formula, symmetry, case, theory, remark, result, lab value
La₂SiO₄Te, Pbcm, calcium atom occupying a lanthanum lattice site (Ca_La), "r2SCAN, against HSE06's band edges", -, "acceptor transition level relative to the valence band maximum 0.49 eV; ionization energy of the deepest defect level, measured from the nearer band edge 0.49 eV; classical carrier capture barrier ΔEb 1.19 eV", -
Sn₂IrO₆, Pmma, -, DFT-r2SCAN, -, modulus of elasticity in shear 99 GPa; tensile modulus 261 GPa, -
RbNa₂LiSc₄O₈, R3m, -, DFT-HSE06, -, net spin moment 0.00 μB/atom, -
PbAl₂O₄, Cm, -, DFT-r2SCAN, -, optical dielectric constant calculated with r2SCAN 3.71, -
Ca₆RhCu₃Zn₂As₆, P6̄2m, (303̄4) facet, DFT-r2SCAN, -, WF 3.65 eV, -
orthorhombic Ca₂Sn, -, -, r2SCANh, -, net spin moment 0.00 μB/atom, -
PdGe₂, Pnnm, -, the RPA on the rivals' mixture (on r2SCAN's orbitals), -, RPA energy relative to competing phases 113 meV/atom, -
Zr₃AlGe₂Si₃, Cmcm, (023) facet, DFT-r2SCAN, -, WF 4.52 eV, -
Cs₃BiO₃, P2₁3, -, r2SCAN+rVV10, -, ρ_calc 5.71 g/cm³; ΔE vs. competing phases -106 meV/atom; atomisation energy per atom 3.45 eV per atom, -
Sm₂TiO₅, Pnma, -, DFT-HSE06, 4f levels left out, theoretical minimum vertical gap between the valence and conduction bands 5.35 eV, "Sm2TiO5 (Pnma): optical gap 4.7 eV (film, 298 K, oxidised Sm/TiO2 bilayer on quartz, Tauc plot)"
SrNdSbS₄, Pnma, -, DFT-HSE06, 4f levels left out, theoretical minimum vertical gap between the valence and conduction bands 2.10 eV; theoretical fundamental gap including spin–orbit effects 1.96 eV, -
Cs₈Zn₁₁GeS₁₆, P1, -, DFT-r2SCAN, -, theoretical Eg 2.37 eV, -